Calculations on Lu2Fe2O3Se2 (I4/mmm, no. 139) (lattice parameters set to Pr2Fe2O3Se2 values) with PBEsol+DMFT yield a largest persistent d-electron local moment in the paramagnet of 3.762 μ_B and a maximum equal-time d-shell moment of 3.797 μ_B.
With PBEsol+DMFT, we obtain for BaTiRuO6 (barium titanium ruthenium oxide) (P-31m, no. 162) (pressure: 1.5 GPa) a largest persistent d-electron local moment in the paramagnet of 0.388 μ_B, a maximum equal-time d-shell moment of 1.722 μ_B and a quasiparticle mass renormalization of 1.104.
With PBEsol+DMFT, we obtain for the Cu-Ni compound CuNi (Pmma, no. 51) a largest persistent d-electron local moment in the paramagnet of 0.269 μ_B, a maximum equal-time d-shell moment of 0.994 μ_B and a quasiparticle mass renormalization of 1.976.
With PBEsol+DMFT, we obtain for wolframite-type NiMoO4 (pressure: 5 GPa) a largest persistent d-electron local moment in the paramagnet of 1.821 μ_B and a maximum equal-time d-shell moment of 1.876 μ_B.
With PBEsol+DMFT, we obtain for TaAu6Ni (P4/mmm) a largest persistent d-electron local moment in the paramagnet of 0.589 μ_B, a maximum equal-time d-shell moment of 1.002 μ_B and a quasiparticle mass renormalization of 1.349.
With PBEsol+DMFT, we obtain for Mn2Hf2CSi2 (I4/mmm, no. 139) a largest persistent d-electron local moment in the paramagnet of 0.775 μ_B, a maximum equal-time d-shell moment of 2.000 μ_B and a quasiparticle mass renormalization of 1.932.
With PBEsol+DMFT, we obtain for PdNiGe2 (palladium nickel germanide) (P21/m, no. 11) (uniaxially strained by -3.6% along [001]) a largest persistent d-electron local moment in the paramagnet of 0.029 μ_B, a maximum equal-time d-shell moment of 0.986 μ_B and a quasiparticle mass renormalization of 1.107.
With PBEsol+DMFT, we obtain for the Mo-Mn-Ir compound MoMnIr6 (P-6m2, no. 187) (remark: not the ground state) a largest persistent d-electron local moment in the paramagnet of 2.430 μ_B and a maximum equal-time d-shell moment of 3.016 μ_B.
With PBEsol+DMFT, we obtain for Ni2CoGe (F-43m) a largest persistent d-electron local moment in the paramagnet of 0.417 μ_B, a maximum equal-time d-shell moment of 1.439 μ_B and a quasiparticle mass renormalization of 1.685.
With PBEsol+DMFT, we obtain for wolframite-type MnMoO4 (-2.25% biaxial strain in (001), no Poisson relaxation) a largest persistent d-electron local moment in the paramagnet of 4.698 μ_B and a maximum equal-time d-shell moment of 4.731 μ_B.
Calculations on Ni5GaP (nickel gallium phosphide) (P4/mmm, no. 123) ((100)-plane biaxial strain: -1.6%) with PBEsol+DMFT yield a largest persistent d-electron local moment in the paramagnet of 0.030 μ_B, a maximum equal-time d-shell moment of 0.991 μ_B and a quasiparticle mass renormalization of 1.318.
Calculations on the Ni-Mn-Fe compound Ni4Mn3Fe (I4/mmm, no. 139) with PBEsol+DMFT yield a largest persistent d-electron local moment in the paramagnet of 3.444 μ_B and a maximum equal-time d-shell moment of 3.618 μ_B.